Simulation summary

When Sc2Au4ZnGa (R-3m) is calculated with r²SCAN, the density of states within about 0.2 eV of the Fermi energy is 0.441 states/eV per atom. We ran r²SCAN on the (001) face of MgFe4Sn6 (I-42m) (9.5 Å film) (remark: doubtful) and found that its spin polarization ratio near the Fermi energy is -41.74 %. When the (010) face of ordered PbS0.75Se0.25 (P21/m) (8.4 Å film) is calculated with MACE-MPA-0 (machine-learned potential), the surface energy σ is 0.21 J/m^2. When Ge replacing C (GeC) (site 2 of 2) in Hf4Ti2Al3C3 (C2/c) (1 in 6) is calculated with GGA-PBEsol, the energy of substitution is 3.25 eV.